Calculated properties

Crystal & Symmetry & System & Method & Remark & Result \\
\hline
an isolated pair of neutral Co and Re atoms & - & lowest electronic state found, relative to the separate atoms & scalar-relativistic PBE0 & not checked against measurements; lacks spin-orbit coupling, which matters here & energy relative to the separated atoms at R = 1.6 Å 4.829 eV; energy relative to the separated atoms at R = 1.8 Å 1.069 eV; energy relative to the separated atoms at R = 2 Å -0.685 eV \\
quartz (SiO$_2$) & P3$_2$21, No. 154 & Ge replacing Si (Ge$_\text{Si}$), net spin 0 μB at charge 0 and 1 μB at charge -1 & HSE & the same atoms are lower as another defect & generalized coordinate change ΔQ, charge states 0/-1 5.44 amu^½ Å; peak atomic displacement for the 0/-1 charge-state pair 0.74 angstrom \\
Cl-passivated Si(001)-(2×1) with −3.0% biaxial in-plane strain & - & reaction SiCl2(g) + Cl* → SiCl3* (insertion in a surface bond) at a surface Si atom, 2.22 nm² cell & ωB97M-V//r2SCAN+rVV10 with a CCSD(T) cluster correction & not checked against measurements & activation energy from the adsorbed state 0.64 eV; apparent barrier referenced to separated reactants 0.34 eV; activation energy for the back reaction 1.73 eV; overall barrier height, largest energy difference between any state and a later, higher one 0.64 eV \\
otherwise unpassivated Al$_{0.25}$Ga$_{0.75}$N(10-10) surface & - & reaction CH3* + H* → CH4(g) (recombinative desorption) at two bonded surface atoms (Ga-CH3 and N-H), 1.29 nm² cell & transition-state theory on HSE06-D3(BJ)//r2SCAN+rVV10 & r2SCAN+rVV10 missed its lab check on barriers; one random arrangement of the alloy & log10 of the rate constant in s⁻¹ at 700 °C 0.7; log10 of the rate constant in s⁻¹ at 900 °C 2.8; log10 of the rate constant in s⁻¹ at 1100 °C 4.3 \\
CH$_3$O(ads) on PhEt/Mo(110) (PhEt coverage 1.7 nm⁻²) & - & 1.75 nm² cell, PhEt: ethylbenzene & rev-vdW-DF2 & this method missed its lab check on clean surfaces; the search may have missed a lower arrangement of the layer; the clean surface's cell may differ in width & adsorption energy difference from the bare surface (positive if weaker) 0.21 eV \\
amorphous TiO$_2$ surface with an OH density of 4.1 nm⁻² & - & H2 adsorbed on a full inhibitor layer of ethanol (bound by EtOH + OH* → C2H5O* + H2O; 4.1 per nm²), 1.46 nm² cell & transition-state theory on rev-vdW-DF2//r2SCAN+rVV10 & r2SCAN+rVV10 missed its lab check on layers' densities and losses; one patch of a glass that a learned potential made & log10 of the molecular desorption rate constant in s⁻¹ at 150 °C 12.8; log10 of the molecular desorption rate constant in s⁻¹ at 250 °C 12.8; log10 of the molecular desorption rate constant in s⁻¹ at 350 °C 12.8; log10 of the molecular desorption rate constant in s⁻¹ at 450 °C 12.7 \\
ZnTe & F-43m & perfect screw dislocation, Burgers vector 1/2⟨110⟩, line along ⟨110⟩, core structure: shuffle set, in the middle of a six-membered ring, dipole array with cores 21 Å apart & r²SCAN & not checked against measurements & E$_c$ at r$_0$ = b 0.288 eV/Å; dislocation line energy (core + elastic) 0.530 eV/Å; pre-logarithmic factor of the dislocation elastic energy 0.218 eV/Å; dislocation excess volume per unit length 1.0 Å³/Å \\
Si–Si oxidation by HO$_2$⁻(aq) in silicon modeled as the SiH(SiH$_3$)(OH)-SiH$_3$ cluster & - & 3 further explicit waters, etchant at 1 mol/L, multistep oxidation & LC-ωPBE-D3(BJ)/SMD//B3LYP-D4 & this method missed its lab check & Gibbs free energy of the reactant complex relative to the separated reactants at 25 °C -14.2 kJ mol⁻¹; G$_{rel}$ of the 1st TS (forming Si–O bond, 25 °C, zero at separated reactants) 21.4 kJ mol⁻¹; ΔG of the adduct intermediate with respect to the separate reactants at 25 °C 12.3 kJ mol⁻¹; second transition-state free energy at 25 °C for silicon–oxygen bond formation with hydrogen transfer and cleavage of the Si–Si and O–O bonds, referenced to infinitely separated reactants 37.4 kJ mol⁻¹; free energy of the product complex with respect to the isolated reactants at 25 °C -533.2 kJ mol⁻¹ \\
β-Ga2O3 (C2/m) with In on 2.5% of the Ga sites (9.5×10²⁰ cm⁻³) & - & periodic array of neutral dopants, site beside 6 O, at the undoped r2SCAN lattice, no spin-orbit coupling & TASK on r2SCAN geometries & the same calculation in HSE06 missed its lab check & calculated ΔE$_g$ on doping (host-like band edges) 0.014 eV \\
the Σ33 (441)[1-10] symmetric tilt grain boundary in fcc Ag & - & - & r²SCAN & this method missed its lab check; a lower structure may exist; may depend on the cell's size & grain boundary energy 0.475 J/m^2; excess volume per unit area 0.24 angstrom \\
gaseous GeH3(SiH3) & - & name: (silyl)germane & ωB97M-V//ωB97X-D3(BJ) & - & vertical ionization potential 10.47 eV \\
adatom of calcium on the I4/mmm Al$_4$Ca(112) surface with aluminum as the topmost layer & - & ideal cut, lowest-energy termination & r²SCAN & this method missed its lab check on pure metals' adatoms & E$_m$ (∥ [-110]) 0.70 eV; diffusion activation energy parallel to [-110], including the defect formation energy, for the stoichiometric crystal at 300 °C 1.68 eV; migration energy E$_m$ for motion across [-110] 1.33 eV; E$_f$ + E$_m$, diffusion ⊥ [-110], stoichiometric, 300 °C 2.31 eV \\
Nb at the coincidence interface of Mo(001) with TiN(001) & - & one solute atom per 0.79 nm², matched at 8:9 surface cells, rotated by 45°, TiN strained by -0.7% and -0.7% & RPBE & the same calculation in r2SCAN missed its lab check; an idealized interface, with no sites tried inside the TiN & solute-induced change in the work of separation per solute atom in the Rice-Wang model, solute on the TiN side after fracture (negative = embrittling) 4.49 eV \\
Cl-terminated Ge(111) (one Cl per surface Ge atom) & - & etch step (*Ge)3GeCl + H2O(g) + H2O(g) → (*Ge)3Ge(OH) + HCl(g) + H2O(g) (H2O replacing Cl, with a second H2O as the proton's relay), 1.25 nm² cell & r2SCAN+rVV10 & - & dipole change Δμ per cell along the outward surface normal (TS minus starting surface) -0.05 e Å; partial atomic charge (Hirshfeld) of the reacting Ge in the transition structure 0.18 e; partial atomic charge (Hirshfeld) of the reacting Cl in the transition structure -0.17 e; Δμ per cell along the outward normal (final minus initial surface, any gaseous product removed) 0.05 e Å \\
monoclinic HfO$_2$ & P2$_1$/c, No. 14 & C replacing O (C$_\text{O}$), on the O site with 3 Hf neighbours at a mean 2.08 Å, net spin 0 μB at charge +4 and 1 μB at charge +3, in a metastable form at charge +4 & HISS & it has rearranged away from the named sites; such values missed their lab check & photon energy of vertical emission on electron capture at charge +4, if radiative 2.24 eV; vertical photoionisation energy for electron release from charge state +3 5.24 eV \\
hydroxylated wz-ZnO(0001) with a bridging OH density of 5.6 nm⁻², after HF adsorption to 5.5 nm⁻² & - & reaction HF(g) → HF(surface, split or whole), 1.08 nm² cell & rev-vdW-DF2//r2SCAN+rVV10 & not checked against measurements; a rebuilt layer, which a real surface needn't reach; the polar slab has an unscreened field & average reaction energy from zero to this coverage -1.49 eV; mean ΔE$_{rxn}$ from 3.7 nm⁻² up to this coverage -1.38 eV \\